single Rh impurity atom in H-free SiOC glass with 9% C, charge state +1, averaged over the lowest-energy site in each cell / DFT-r2SCAN (remark: this method missed its lab check; the glass is a bond-switching model) / distance from Rh to its nearest atom 2.15 Å
extra rhodium atom in amorphous SiOₓ where x = 1.5, charge state 0, averaged over the lowest-energy site in each cell / DFT-r2SCAN (remark: this method missed its lab check; the glass is a bond-switching model) / distance from Rh to its nearest atom 2.16 Å
Rh_i in amorphous Al3O3N, charge state +3, averaged over the lowest-energy site in each cell / DFT-r2SCAN (remark: this method missed its lab check; a learned potential made the glass) / distance from Rh to its nearest atom 1.90 Å
Rh_i in amorphous TiSi2O6, charge state +3, averaged over the lowest-energy site in each cell / DFT-r2SCAN (remark: this method missed its lab check; a learned potential made the glass) / distance from Rh to its nearest atom 1.95 Å
Rh_i in amorphous TiO2, charge state +3, averaged over the lowest-energy site in each cell / DFT-r2SCAN (remark: this method missed its lab check; a learned potential made the glass) / distance from Rh to its nearest atom 1.97 Å
Rh_i in amorphous Ga2O3, charge state -1, averaged over the lowest-energy site in each cell / DFT-r2SCAN (remark: this method missed its lab check; a learned potential made the glass; charge or spin leaves the guest in some cells) / distance from Rh to its nearest atom 1.96 Å
Rh_i in amorphous Sc2O3, charge state -1, averaged over the lowest-energy site in each cell / DFT-r2SCAN (remark: this method missed its lab check; a learned potential made the glass) / distance from Rh to its nearest atom 2.08 Å